Simulation summary

crystal, symmetry, method, remark, alloy formation enthalpy from the R-3m parent compounds MgSc4AgZn2 and LiSc4AgZn2 [meV per atom]
LiMgSc8Ag2Zn4, P2/m, WC, doubtful: it includes the strain energy of another functional's geometry, -0.012